DFT results

Within r²SCAN, orthorhombic Ca2LaGaS5 (space group Pnma) is found to have a calculated Eg^dir of 1.72 eV.
Within r²SCAN+U+rVV10, FeOBr (space group Pmmn) is found to have a calculated Eg^dir of 1.65 eV.